Q: What does DFT (r2SCAN) give for the W_Ru substitutional defect at the coincidence interface between RuAl(110) and O-terminated SiO$_2$(0001) (α-quartz) (substituting on the most open Ru site, one solute atom per 1.26 nm², matched at 10:6 surface cells, rotated by 0°, SiO2 strained by 1.1% and -1%) (remark: not checked against measurements; an idealized interface, with no sites tried inside the SiO2; the partner has distorted; may not be fully relaxed; the host has moments that may be an artifact; the interface was relaxed in a higher electronic state)?
A: The segregation energy from a substitutional site in bulk RuAl (negative if bound) is -0.97 eV.

Q: What does DFT (r2SCAN) give for Ru-substituting Ni at the [001] symmetric tilt Σ5 (210) grain boundary in CsCl-type RuAl (substituting for Ru 2.8 Å from the boundary plane, one solute atom per 1.19 nm²) (remark: not checked against measurements)?
A: The segregation energy from a substitutional site in bulk RuAl (negative if bound) is 0.13 eV.